Q: What does r²SCAN give for TlV$_{3}$O$_{6}$(SeO$_{3}$)$_{2}$ [No. 173]?
A: The m$_{h}$* (ab plane) is 2.8 mₑ.

Task: estimate the r2SCAN+rVV10 result for LiTlAl$_{2}$Br$_{8}$ [No. 147].
Answer: m$_{h}$* (ab plane) 8.5 mₑ and c-axis hole mass m$_{h}$,c 3.5 mₑ